Q: What does DFT-HSE06 give for a neutral Mg antisite on the Ga site (Mg$_{Ga}$) (site 1 of 2) in tetragonal Ga$_{6}$ZrMg (P4/mmm) (cell size N$_{atoms}$ = 32)?
A: The density of states within about 0.4 eV of the Fermi level is 0.308 states/eV per atom.

Q: What does DFT-PBEsol give for trigonal Cu$_{3}$Ti$_{2}$Ta$_{2}$ (P3m1)?
A: The bulk modulus is 173 GPa.

Q: What does DFT-r2SCAN give for trigonal Al$_{2}$VTi$_{3}$N$_{2}$ (P3m1)?
A: The density of states within about 0.2 eV of the Fermi level is 0.524 states/eV per atom.

Q: What does DFT-r2SCAN give for ZrSc3Co8Al4 (Pm-3m)?
A: The theoretical band gap is 0.0 eV.

Task: estimate the SevenNet-l3i5 (machine-learned potential) result for the neutral Ir self-interstitial (Ir$_{i}$) in monoclinic GaIr$_{4}$Y$_{4}$ (C2/m) (vs. pure elements, 27 atoms/cell).
Answer: formation energy 1.4 eV

Q: What does DFT-HSE06 give for Cl-site Te (Te$_{Cl}$) in a sheet of ZnCaAsCl (1-in-8 replacement) (remark: doubtful)?
A: The net spin moment of the cell is 0.000 μB and the largest spin moment on one atom is 0.000 μB.

Task: estimate the DFT-PBEsol result for the tetragonal AuTaHf$_{2}$(110) surface (P4/mmm) (11.8 Å thick layer).
Answer: surface energy 2.0 J/m2

Q: What does DFT-HSE06 give for the tetragonal InCo$_{2}$Nb$_{2}$(101) surface (P4/mbm) (4.2 Å thick layer)?
A: The density of states within about 0.2 eV of the Fermi level is 0.545 states/eV per atom.

Task: estimate the DFT-HSE06 result for the rhombohedral ZnSe(11$\bar{2}$0) surface (R3m) (6.0 Å thick layer).
Answer: mean distance to the nearest neighbour 2.406 Å, distance between the film's outermost nuclei 4.319 Å and shortest distance between two atoms 2.377 Å

Q: What does DFT-PBEsol give for rhombohedral RhIr$_{3}$Ca$_{2}$ (R$\bar{3}$m)?
A: The density of states within about 0.4 eV of the Fermi level is 0.947 states/eV per atom.

Task: estimate the DFT-PBEsol result for triclinic CuScYS$_{2}$Te$_{2}$O$_{14}$ (P1).
Answer: largest spin moment on one atom 0.594 μB

Q: What does PET-OMat-S+D3(BJ) (machine-learned potential) give for a neutral Sb monovacancy (V$_{Sb}$) (site 1 of 2) in triclinic Sb$_{2}$SnSe$_{5}$ (P1) (vs. pure elements, 32 atoms/cell)?
A: The formation energy is 0.9 eV.